First-principles data

formula	symmetry	system	theory	B0 [GPa]
KBC7	P-6m2	no spin	r²SCAN	106
KSO4	P-1	-	r2SCAN+rVV10	26
NdC4SeBr	Pm	-	r2SCAN+rVV10	59
Mo2CH	P63/mmc	no spin	r²SCAN	290
CdP8Te	P2	-	r2SCAN+rVV10	29
Li2SiO3	C2/c	-	r²SCAN	164
Zr-Ni-Bi compound ZrNiBi	F-43m	-	r²SCAN	115
CsTaB2O6	P-1	-	r²SCAN	36
Nb-Mn compound NbMn	Pm-3m	-	r²SCAN	233
MnAsO4	Cmmm	-	r2SCAN+U	169
magnesium vanadium nitride (Mg2VN3)	Cmc2_1	-	r²SCAN	136
TiNb3WC5	R3m	-	GGA-PBE	303
CuVS3	Pnma	-	r²SCAN	51
BaGeTeO6	P312	-	r²SCAN	106
chromium carbide (Cr2C)	Pnnm	-	GGA-PBE	278
delafossite AgCoO2	R-3m	-	r2SCAN+rVV10	195